Computed values

Task: estimate the LDA result for Pd$_2$AuCuSn$_4$ (P$\bar{3}$m1) (remark: doubtful).
Answer: electronic DOS in a window of about ±0.2 eV centered on the Fermi energy 0.384 states/eV per atom